Calculated properties

Li2CuI4 (P-42m) | r2SCAN+rVV10 | conduction-band effective mass parallel to the ab plane: 2.8 m₀ | electron effective mass along the c axis: 1.6 m₀
ZrCu4Al8 (I4/mmm) | r2SCAN meta-GGA | density of states at the Fermi level: 0.27 per eV per atom
Sr2Pd3SnGe4 (P-4m2), 119Sn Mössbauer spectrum | r2SCAN meta-GGA | δIS (Sn, rel. to CaSnO3 or SnO2): 1.91 mm/s | quadrupolar splitting for Sn: 0.82 mm/s | electric field gradient Vzz at Sn: -9.84 ×10²¹ V/m² | (Vxx − Vyy)/Vzz at the Sn site: 0.00
Ca2YCu9 (R-3m) | r2SCAN meta-GGA | imaginary dielectric function ε2 (interband only) at 0.5 eV: 132 | imaginary dielectric function ε2 (interband only) at 0.75 eV: 73 | imaginary dielectric function ε2 (interband only) at 1 eV: 40 | imaginary dielectric function ε2 (interband only) at 1.25 eV: 21 | imaginary dielectric function ε2 (interband only) at 1.5 eV: 13 | imaginary dielectric function ε2 (interband only) at 2 eV: 10
Ca2AgIn3 (Pmm2) | r2SCAN meta-GGA | spectral extent of optical hyperbolicity: 0.18 eV | mean interband ε″ (800–2500 nm): 18
K2TeOF4 (Cmcm) | r2SCAN meta-GGA | computed Eg: 5.47 eV
Ta3Mn (P4/mmm) | r2SCAN meta-GGA | bulk modulus B: 221 GPa
Rb2ICl (R-3m) | r2SCAN+rVV10 | NN Rb–Cl separation: 3.32 Å | NN Rb–I separation: 3.60 Å